DFT results

AsPTe₃ (Cm, monoclinic) by LDA (remark: doubtful: it includes the strain energy of another functional's geometry) → ΔE_mix vs. C2/m As₂Te₃ and C2/m P₂Te₃ 4.631 meV per atom